DFT results

diamond cubic silicon, (Au_Si + O_i) complex, charge +1, Cs symmetry, local vibrational mode: the 2nd highest of 2, mostly of atoms other than the defect's O by r2SCAN -> fractional contribution to the mode kinetic energy from a Si neighbour 1.64 Å away from the O of the defect 0.49, fractional contribution to the mode kinetic energy from a Si neighbour 1.62 Å away from the O of the defect 0.43, mode kinetic energy fraction on the defect O 0.05
m-zirconium dioxide, point defect Cu_Zr by r2SCAN with HSE06 band edges (remark: such peaks were too low in GaN; this method missed its lab check on levels) -> peak emission energy Eem for electron capture at charge -1 (if radiative) 2.36 eV
SiOC(CH3)(CHC(CH3)(O)) adsorbed on Rh(211) by rev-vdW-DF2 (remark: this method missed its lab check) -> formation energy with CH4(g), H2O(g), SiH4(g) and H2(g) as reference species 0.82 eV
clean (100)-oriented TiN surface, MoCl5 adsorbed on a full inhibitor layer of trichloro(propyl)silane (bound by Si(nPr)Cl3 → SiC3H7Cl2* + Cl*; 1.7 per nm²), less one molecule per cell,, 1.78 nm² cell by r2SCAN+rVV10 (remark: not checked against measurements; its electronic state is in doubt) -> molecular adsorption energy (negative if bound) -5.77 eV
InGaZnO4 (amorphous), In atom (bonded to 5 O and 1 H; to 6 O without the defect; 1.85 Å from the defect) at interstitial H (charge -1; as H on metal; nearest metals Zn at 1.7 Å, In at 1.8 Å, Ga at 2.9 Å, Zn at 3.0 Å and In at 3.2 Å) by HSE06 on r2SCAN geometries (remark: such values missed their lab check, which had only other elements; a learned potential made the glass; usually not the lowest form at this charge; includes a lasting rearrangement of the glass) -> ¹¹⁵In quadrupolar coupling constant C_Q 101 MHz
wurtzite aluminum nitride in P6_3mc, no. 186, point defect Al_N, charge +2, atom: Al with 4 N at 1.84 to 2.06 Å and 1 Al at 2.61 Å, 4.0 Å from the defect by r2SCAN ΔSCF (remark: such values missed their lab check, which had only other elements) -> ΔEB(Al 2p) relative to the perfect crystal 1.49 eV, Al 2p initial-state CLS vs. defect-free bulk 1.55 eV, final-state term of the Al 2p CLS (referenced to the defect-free bulk) -0.06 eV
amorphous SiO2 with 4.1×10¹⁴ OH/cm², reaction [C4H7O2]* + Mo(CO)6 → [C4H7O2]Mo(CO)5* + CO at a full inhibitor layer of butanoic acid (bound by nPrCOOH + OH* → C4H7O2* + H2O; 3.4 per nm²), 1.45 nm² cell by rev-vdW-DF2//r2SCAN+rVV10 (remark: not checked against measurements; one patch of a glass that a learned potential made; the slab has a lower form) -> reaction energy from the separated reactants to the adsorbed products 0.44 eV
amorphous Al2O3 with 7.2×10¹⁴ OH/cm², reaction O-[C2H6ClSi]* + MoO2Cl2 → O-MoO2Cl* + [C2H6ClSi]Cl at a full inhibitor layer of dichlorodimethylsilane (bound by SiMe2Cl2 + H* → SiC2H6Cl* + HCl; 3.6 per nm²), 1.11 nm² cell by ωB97M-V//r2SCAN+rVV10 (remark: not checked against measurements; one patch of a glass that a learned potential made; the slab has a lower form) -> transition-state energy referenced to the reactants at infinite separation 1.47 eV, reaction barrier from the adsorbed state 1.94 eV, reaction energy from the separated reactants to the adsorbed products 0.94 eV, overall energy change of reaction from isolated reactants to isolated products 0.06 eV
Nb(CH3)Cl(a) → Nb(CH3)(a) + Cl(a) on the Si-terminated (10-12) face of NbSi2 by optB88-vdW//rev-vdW-DF2 (remark: this method puts whole depositions too far uphill) -> reaction energy with each species adsorbed separately 0.31 eV
non-crystalline In–Ga–Zn oxide with [In]:[Ga]:[Zn] = 1:1:4, O atom (bonded to 1 Ga and 2 Zn; 3.29 Å from the defect) at an O vacancy holding one H (charge +1; as H on metal; the missing O was bonded to 1 Ga and 2 Zn; nearest metals Zn at 1.9 Å, Ga at 1.9 Å, Zn at 2.3 Å, Zn at 3.5 Å and In at 3.6 Å) by r2SCAN (remark: such values missed their lab check; a learned potential made the glass) -> ¹⁷O quadrupolar coupling constant C_Q 5.72 MHz, EFG tensor asymmetry 0.53
the gas-phase reaction SiF(CH3)3 → Si(CH2)(CH3)2 + HF by ωB97M-V//PBE0-D3(BJ) (remark: not checked against measurements) -> enthalpy change for the reaction at 298 K 366.4 kJ mol⁻¹
non-crystalline In–Ga–Zn oxide with [In]:[Ga]:[Zn] = 2:2:1, O atom (bonded to 2 In and 1 Ga; 3.64 Å from the defect) at interstitial H (charge -1; as a hydroxyl; nearest metals In at 2.6 Å, In at 2.8 Å, In at 2.9 Å, Ga at 3.0 Å and In at 3.1 Å) by HSE06 on r2SCAN geometries (remark: such values missed their lab check; a learned potential made the glass; the structure isn't a minimum in HSE06; metals trap two of the electrons, and in HSE06 such forms are almost never as stable as charge +1; includes a lasting rearrangement of the glass) -> ¹⁷O quadrupolar coupling constant C_Q 5.12 MHz
gas-phase ion-pair formation e⁻ + Zr(OMe)4 → Zr(OMe)3⁺ + OCH3⁻ + e⁻ by B2GP-PLYP-D3(BJ)//ωB97X-D3(BJ) (remark: not checked against measurements) -> minimum energy thermochemically required for the reaction at 0 K 9.23 eV
NH3/Mo(111), 1.2 nm² cell by optB88-vdW//rev-vdW-DF2 -> mean adsorption energy per adsorbate at 0.8 per nm² (negative values mean binding) -1.09 eV, mean adsorption energy per adsorbate at 3.3 per nm² (negative values mean binding) -0.98 eV, mean adsorption energy per adsorbate at 5.8 per nm² (negative values mean binding) -0.86 eV, mean adsorption energy per adsorbate at 7.5 per nm² (negative values mean binding) -0.75 eV, mean adsorption energy per adsorbate at 9.2 per nm² (negative values mean binding) -0.63 eV
amorphous In-Ga oxide (In:Ga = 1:2), O atom (bonded to 3 In and 1 Ga; 3.35 Å from the defect) at an O vacancy (charge +2; the missing O was bonded to 2 In and 2 Ga; nearest metals In at 2.1 Å, Ga at 2.4 Å, Ga at 2.5 Å, In at 2.5 Å and Ga at 3.6 Å) by LAK on r2SCAN geometries (remark: such values missed their lab check; a learned potential made the glass; the sign means little, as η is near 1) -> ¹⁷O quadrupolar coupling constant C_Q -1.67 MHz
otherwise H-covered Ge(001)-2×1, reaction Si2H5* → SiH* + SiH4(g) (elimination from an adsorbed fragment; the group's SiH3 leaves with one of its own H atoms) at the two atoms of one dimer (Ge-Si2H5 and Ge-H), 2.56 nm² cell by r2SCAN+rVV10 (remark: not checked against measurements) -> activation barrier from the start of the path 1.88 eV, Ea,rev (from adsorbed products) 0.09 eV, overall energy barrier including desorption (largest rise from any state to a later one) 2.03 eV